First-principles data

wurtzite gallium nitride, complex of substitutional tin on the gallium site and a fluorine interstitial defect (Sn_{Ga}–F_{i}), charge 0, Cs symmetry, local vibrational mode: the 3rd highest of 6, mostly of atoms other than the defect's F | r2SCAN (remark: may lie within the host's longitudinal optical band) | mode kinetic energy fraction on N at 2.35 Å from the defect's F 0.76 | fraction of the mode's kinetic energy localized on the defect's F atom 0.09
HfSiO4 in the amorphous state, reaction Hf-O + H2S → Hf-SH + H-O of one molecule with one Hf-O bond, bond selected as typical, Hf–O distance 2.02 Å, first shell of 6 O for the attacked Hf and 3 Hf for the leaving O, Hf–O–Hf angles involving the bond 113°, 147° | rev-vdW-DF2 on r2SCAN+rVV10 geometries (remark: not checked against measurements; a learned potential made the glass; other bonds change too; the search is unsure in glasses with a metal; includes a lasting rearrangement of the glass) | relative energy ΔE of the reactant complex (free gas + empty glass = 0) 0.55 eV
AlP (F-43m) with Sn replacing 1.56% of the Al atoms (3.8×10²⁰ cm⁻³), periodic neutral impurities, r2SCAN lattice of the undoped host, spin-orbit coupling neglected | TASK on r2SCAN geometries (remark: the same calculation in HSE06 missed its lab check) | optical mass m_opt of the unperturbed host bands filled to the same electron concentration 0.374 m_0 | unscreened ħω_p (undoped host, rigid bands, same electron concentration) 1.18 eV
the third transition state in the aqueous cleavage of the Si-N bond of Si(NH2)F2-N(SiH3)2 (a cluster model of silicon nitride) by HF with HCl, 3 further explicit waters, etchant at 1 mol/L, its parts already together, associative path; at this point: H transfer | ωB97M-V/SMD//B3LYP-D4 | Wiberg bond order between the central Si and the leaving N 0.57 | net atomic charge of the silicon centre from intrinsic atomic orbitals 1.90 e | partial charge on the leaving nitrogen from intrinsic atomic orbital analysis -1.24 e
a-InGaO (In:Ga = 3:1), O atom (bonded to 2 In and 2 Ga at 1.93 to 2.27 Å), pristine, quenched model 8 | LAK on r2SCAN geometries (remark: such values missed their lab check; a learned potential made the glass) | C_Q(¹⁷O) 0.99 MHz
clean anatase TiO2(101) surface, surface Ti atom (bonded to 5 O, and to N of the adsorbate; 0.8 Å below the adsorbate-free surface's top heavy atom) beside intact adsorbed N2O, at a coverage of 0.86/nm² | r2SCAN+rVV10 | minimum bond distance r_min(Ti–O) 1.80 angstrom | maximum Ti–O bond length 2.05 angstrom | Ti–N bond length to the adsorbate 2.50 angstrom
germanium (100) surface (2×1) whose dimers each carry one hydrogen atom and one SH group, with all the groups on the same side of the row, Cl atom (in ClMoO2; bonded to Mo) of the adsorbed product of the step S-H* + MoO2Cl2 → S-MoO2Cl* + HCl, at a coverage of 0.78/nm² | r2SCAN ΔSCF on r2SCAN+rVV10 geometries (remark: not checked against measurements; the product may have lower forms; less sure, as electrons probably drifted into a level that the hole pulls down) | ΔBE(Cl 2p3/2) vs. Cl bonded to Mo in MoO2Cl2(g) -2.35 eV | final-state contribution to the Cl 2p3/2 core-level shift relative to Cl bonded to Mo in gas-phase MoO2Cl2 -1.97 eV
ScAl (Pm-3m), dissolved Ag, Δμi ≤ 0 and vacancy E_f ≥ 0 as the only bounds on the rich limits, no limits from other compounds | r2SCAN (remark: this method missed its lab check; this route is in doubt) | Q (V_Sc mechanism, equilibrium, Sc-rich, from the most stable site) 4.32 eV | activation energy for Al-vacancy-mediated diffusion at equilibrium under Sc-rich conditions, referenced to the most stable site 3.18 eV | activation energy for Sc-vacancy-mediated diffusion at equilibrium under Al-rich conditions, referenced to the most stable site 1.79 eV | Q (V_Al mechanism, equilibrium, Al-rich, from the most stable site) 4.59 eV
Al(CH3CH(CH2)CH3)3 adsorbed on Al/Sc-terminated Al3Sc(111) precovered with 3.4 N(CH3)2 per nm², slab cell with a surface area of 2.03 nm² | rev-vdW-DF2 | maximum Al–C bond distance in the adsorbate 2.00 angstrom | max. C-C bond length (adsorbate) 1.54 angstrom
SiHF3 adsorbed on Si-terminated ZrSi2(021) (axes c < a < b) | rev-vdW-DF2 | internal F-Si bond length of the adsorbate 1.59 angstrom | internal Si-H bond length of the adsorbate 1.47 angstrom
zinc-blende gallium arsenide (F-43m), complex of substitutional silicon on the gallium site and a gallium-site vacancy (SiGa–VGa), charge 0, spin 1, about C1 symmetry, nucleus: As with 4 Ga at 2.45 to 2.48 Å, 4.02 Å from the atom with the most spin | DD-PBE0 on HSE06 geometries (remark: the ground state is unsure; the isotropic part lacks core polarization) | Fermi contact hyperfine constant of ⁷⁵As 11.0 MHz | axial hyperfine interaction parameter b for ⁷⁵As (where A∥ = a + 2b) 8.50 MHz
adsorbate-free InAs(001)-β2(2×4), reaction H2O(g) → OH* + H* (dissociative adsorption; OH goes to the In atom and H to the As atom) at a threefold atom at the trench's edge and the dimer atom that it bears (bare In and bare As), in-plane supercell area 2.96 nm² | r2SCAN+rVV10 | formed O-In bond length in the final state (FS) 2.01 angstrom | formed H-As bond length in the final state (FS) 1.51 angstrom
Al2SiO5 in the amorphous state, one Ne atom, most stable site in a single supercell, center 2.54 Å from the nearest unperturbed host atom, shortest guest–host distance d(Ne–O) = 2.61 Å | rev-vdW-DF2 on r2SCAN+rVV10 geometries (remark: not checked against measurements; a learned potential made the glass) | solution energy (relative to the free gas, negative if bound) 0.17 eV
product complex of the gas-phase abstraction Co(tmeda)Cl2 + O → Co(CH3N(CH2)CH2CH2N(CH3)CH3)Cl2 + OH, quartet; tmeda: tetramethylethylenediamine | r2SCAN-D4//ωB97X-D3(BJ) (remark: not checked against measurements) | relative enthalpy at 298 K (vs. separated reactants) -327.1 kJ mol⁻¹
amorphous In-Ga-Zn oxide (In:Ga:Zn = 1:2:1), O atom (bonded to 2 In, 1 Ga and 1 Zn; 2.66 Å from the defect) at an O vacancy (charge +2; the missing O was bonded to 1 In and 2 Zn; nearest metals Zn at 2.0 Å, In at 2.0 Å, Zn at 2.1 Å, Ga at 3.5 Å and In at 3.7 Å) | HSE06 on r2SCAN geometries (remark: such values missed their lab check; a learned potential made the glass; includes a lasting rearrangement of the glass) | C_Q(¹⁷O) 2.36 MHz
HfZrO4 (Pc), Y on Zr's site next to interstitial H, polar orthorhombic phase, Hf and Zr in alternate (001) planes, charge -1, spin 1/2, about C1 symmetry, nucleus: Zr with 7 O at 2.04 to 2.31 Å, 3.55 Å from the atom with the most spin | HSE06 (remark: hardly checked against measurements for such a metal; this charge is never the stable one; much of the isotropic part may be the PAW potential's error; the isotropic part is numerically unsure by about 3 MHz; the orbital term is left out, and may be large; the isotropic part lacks core polarization) | a_iso(⁹¹Zr) -10.5 MHz